Calculated properties

* PdC<sub>6</sub> [P6/mmm]: DFT (PBEsol) lowest optical phonon at the zone centre (negative if imaginary) -103.6 cm⁻¹
* GeSe<sub>2</sub> [P-3m1]: PBE+D3(BJ) lowest optical phonon at the zone centre (negative if imaginary) 112.8 cm⁻¹
* Ba<sub>2</sub>TiPbO<sub>6</sub> [P4/mmm]: SevenNet-0 (machine-learned potential) lowest optical phonon at the zone centre (negative if imaginary) -315.6 cm⁻¹
* NiAl<sub>2</sub> [Immm], -2.4% biaxial strain in (001), no Poisson relaxation: DFT (PBE) lowest optical phonon at the zone centre (negative if imaginary) 218.0 cm⁻¹
* In3GaNAs3 [Pm]: DFT (PBE) lowest optical phonon at the zone centre (negative if imaginary) 44.53 cm⁻¹
* TiNb2TaC4 [P2/m], +2.4% uniaxial strain along [010]: DFT (PBEsol) lowest optical phonon at the zone centre (negative if imaginary) 127.3 cm⁻¹
* SrBi<sub>2</sub>O<sub>6</sub> [P-31m], -3% [0001] uniaxial strain: BLYP lowest optical phonon at the zone centre (negative if imaginary) 67.69 cm⁻¹
* CrInF<sub>5</sub> [Immm]: MACE-MPA-0 (machine-learned potential) lowest optical phonon at the zone centre (negative if imaginary) -185.1 cm⁻¹
* ordered Cd<sub>0.5</sub>Hg<sub>0.5</sub>Co<sub>2</sub>O<sub>4</sub> [F-43m]: CHGNet 0.3.0 (machine-learned potential) lowest optical phonon at the zone centre (negative if imaginary) 56.35 cm⁻¹
* AgO [P4<sub>2</sub>/mmc], +1.6% biaxial strain in (001), no Poisson relaxation: DFT (r2SCAN) lowest optical phonon at the zone centre (negative if imaginary) 118.5 cm⁻¹
* InGaPBi [R3m]: DFT (PBE) lowest optical phonon at the zone centre (negative if imaginary) 40.46 cm⁻¹
* Fe<sub>3</sub>Ag [Pm-3m]: DFT (PBEsol) lowest optical phonon at the zone centre (negative if imaginary) 148.0 cm⁻¹
* ErNbO4 [I-4m2]: SevenNet-0 (machine-learned potential) lowest optical phonon at the zone centre (negative if imaginary) -152.0 cm⁻¹
* HfSi<sub>2</sub>CGe<sub>2</sub> [P3m1]: PET-MAD-S 1.6 (machine-learned potential) lowest optical phonon at the zone centre (negative if imaginary) 56.20 cm⁻¹
* CdSnP<sub>2</sub> [R3m]: PET-OMAD-S (machine-learned potential) lowest optical phonon at the zone centre (negative if imaginary) 48.92 cm⁻¹
* CdZnSn2O6 [R3]: MACE-MPA-0 (machine-learned potential) lowest optical phonon at the zone centre (negative if imaginary) 101.1 cm⁻¹